4H-silicon carbide (space group P6$_3$mc), gold atom occupying a silicon lattice site (AuSi), 4H polytype, charge -1, spin 1, on the hexagonal site of Si, about Cs symmetry, nucleus: C with 3 Si at 1.82 to 1.85 Å and 1 Au at 2.13 Å, 2.13 Å from the atom with the most spin by HSE06 hybrid DFT (remark: the ground state is unsure) => isotropic ¹³C hyperfine coupling a 17.4 MHz, axial ¹³C hyperfine coupling b (A∥ = a + 2b) 13.6 MHz, net spin on the atom (in its Voronoi cell) 0.312 electrons, net s spin on the atom (in its PAW sphere) 0.010 electrons, net p spin on the atom (in its PAW sphere) 0.168 electrons